bare InP (110) substrate, F atom (bonded to In of the surface) of the adsorbed product of the step WF6 → WF5* + F*, coverage 0.68 × 10¹⁴ cm⁻² by r2SCAN+rVV10 (remark: the product may have lower forms) => F–In bond length to the surface 1.97 Å, perpendicular height above the outermost heavy atom of the adsorbate-free substrate 1.2 Å